Al$_{3}$Y$_{6}$S$_{14}$ (P3, trigonal); r²SCAN; ħω_p: 0.69 eV; root-mean-square Fermi velocity: 1.18 ×10⁵ m/s; product of resistivity and mean free path: 141 ×10⁻¹⁶ Ω m²; minimum unscreened plasma frequency: 0.26 eV; ħω_p (max): 0.83 eV; ρ × λ (best axis): 102 ×10⁻¹⁶ Ω m²
MnC12N4H8Se2Cl2 (P-1); r2SCAN+rVV10 shifted to the HSE06 gap; long-wavelength refractive index: 2.00; electronic dielectric constant: 3.98; n at 589 nm: 2.10; birefringence in the long-wavelength limit: 0.625; Δn at 589 nm: 0.749; absorption threshold for vertical transitions at α = 1 μm⁻¹: 2.72 eV
ordered Cs$_{0.5}$Li$_{0.5}$PbCl$_{3}$ (P1, triclinic); r2SCAN shifted to the HSE06 gap with spin–orbit coupling; long-wavelength refractive index: 1.95; electronic dielectric constant: 3.79; n at 589 nm: 2.04; birefringence in the long-wavelength limit: 0.108; Δn at 589 nm: 0.150; Abbe number (ν$_{d}$): 11
caesium manganese chloride (CsMnCl$_{3}$) (R$\bar{3}$m, rhombohedral); HSE; calculated VBM–CBM gap: 5.37 eV